Computed values

## W2Mo4RuIr (Pmmm)
DFT (r2SCAN) results
mean density of states in a window of roughly ±0.2 eV centred on EF: 1.026 states/eV per atom